DFT results

(110) Al2SbAs surface (space group I-42d, no. 122) by r2SCAN => VBM depth below vacuum 5.33 eV
(001) Ga3In2Cu3P2S6 surface (space group P-4m2, no. 115) by r²SCAN+rVV10 => VBM depth below vacuum 5.03 eV